DFT results

[vdW-DF2] cubic antiperovskite Na₃TeH, neutral copper interstitial, 40-atom cell: calculated largest Eg near the Fermi energy = 2.178 eV, calculated energy of the lowest unoccupied state relative to the highest occupied state = 0.000 eV
[HSE06 hybrid DFT] Sc2Te in I4/mmm: calculated energy gap = 0.00 eV